Simulation summary

According to transition-state theory on optB88-vdW//r2SCAN+rVV10, bis(ethylcyclopentadienyl)ruthenium adsorbed on disordered RuO2 layer on Ru(0001), with 3.8 OH per nm² (a model of ruthenium's native oxide) (1.57 nm² cell) (remark: not checked against measurements; its electronic state is in doubt; one patch of a glass that a learned potential made) has an Arrhenius parameter Ea of molecular desorption at 250 °C of 1.20 eV, a log10 k_des (k_des in s⁻¹) for desorption of the intact molecule at 150 °C of 3.1, a log10 k_des (k_des in s⁻¹) for desorption of the intact molecule at 250 °C of 5.8, a log10 k_des (k_des in s⁻¹) for desorption of the intact molecule at 350 °C of 7.7 and a log10 k_des (k_des in s⁻¹) for desorption of the intact molecule at 450 °C of 9.0.
According to rev-vdW-DF2//r2SCAN+rVV10, the reaction C2H5S* → C2H5* + S* at a full inhibitor layer of diethyl disulfide (bound by Et2S2 → 2 C2H5S*; 2.6 per nm²) on Mo(110) (clean surface) (1.54 nm² surface unit cell) (remark: r2SCAN+rVV10 missed its lab check on layers' densities and losses) has an activation barrier of 0.46 eV.
According to transition-state theory on rev-vdW-DF2//r2SCAN+rVV10, the reaction Cl* + Hf(NEtMe)4 → NEtMe* + HfCl(NEtMe)3 (Hf(NEtMe)4 = tetrakis(ethylmethylamido)hafnium) on β-Si₃N₄(0001) with Cl and NH coverages of 6.0 and 6.0 nm⁻² (cell footprint 1.50 nm², gas pressure set to 10 Pa) (remark: this method missed its lab check on sticking probabilities) has a lg(r_net / s⁻¹) per site, competing pathways excluded, T = 150 °C of -30.0, a lg(r_net / s⁻¹) per site, competing pathways excluded, T = 250 °C of -25.5, a lg(r_net / s⁻¹) per site, competing pathways excluded, T = 350 °C of -22.4 and a lg(r_net / s⁻¹) per site, competing pathways excluded, T = 450 °C of -20.2.
At the transition-state theory on optB88-vdW//r2SCAN+rVV10 level, tricarbonyl(2,3-dimethylbutadiene)ruthenium adsorbed on dimerized (100) face of Si₀.₅Ge₀.₅ (2×1 reconstruction, every dimer atom singly H-terminated) (cell footprint 1.22 nm², gas pressure set to 10 Pa) (remark: not checked against measurements; one random arrangement of the alloy) shows a lg θeq for molecular adsorption at 250 °C, with no reactions considered of -7.7.
According to transition-state theory on r2SCAN+rVV10, tetraisopropoxohafnium adsorbed on a full inhibitor layer of acetic acid (bound by AcOH → C2H3O2* + ½ H2; 6.7 per nm²), less one molecule per cell, on Cu(111) (clean surface) (cell footprint 1.48 nm², gas pressure set to 10 Pa) (remark: not checked against measurements; with estimated vibrations) has a lg θeq for molecular adsorption at 250 °C, with no reactions considered of -8.2.
According to optB88-vdW//r2SCAN+rVV10, the reaction SiH(NMe2)3 → Si(NMe2)3* + H* (SiH(NMe2)3 = tris(dimethylamino)silane) at a full inhibitor layer of aniline (bound by aniline → C6H6N* + ½ H2; 2.7 per nm²), less one molecule per cell, on W(110) (clean surface) (1.48 nm² surface unit cell) (remark: not checked against measurements) has a ΔETS (vs. separated reactants) of -0.49 eV, a reaction barrier from the adsorbed state of 0.69 eV and a ΔE, separated reactants → adsorbed products of -0.87 eV.
According to rev-vdW-DF2//r2SCAN+rVV10, the reaction F* + Hf(MeCp)2Me(OMe) → OMe* + Hf(MeCp)2MeF (Hf(MeCp)2Me(OMe) = methoxo(methyl)bis(methylcyclopentadienyl)hafnium) on amorphous SiO₂ surface with 4.1 F atoms per nm² (1.45 nm² surface unit cell) (remark: not checked against measurements; one patch of a glass that a learned potential made; the slab has a lower form) has a ΔE, separated reactants → adsorbed products of -0.78 eV, an energy of the separated products relative to the separated reactants of -0.22 eV and a reaction energy for desorption of the gaseous product of 0.56 eV.
According to transition-state theory on r2SCAN+rVV10, the reaction [C4H9S]* + AlEt3 → Et* + [C4H9S]AlEt2 (AlEt3 = triethylaluminium) at a full inhibitor layer of butanethiol (bound by BuSH → C4H9S* + ½ H2; 5.7 per nm²), less one molecule per cell, on bare Ru(0001) (1.57 nm² cell, gas at 10 Pa) (remark: not checked against measurements; with estimated vibrations) has an Arrhenius activation energy of the gaseous product's desorption step, 250 °C of 0.93 eV, a log10 of the pre-exponential factor for product desorption in s⁻¹ at 250 °C of 20.3 and a log10 of the first-order rate constant for desorption of the gaseous product in s⁻¹ at 250 °C of 11.3.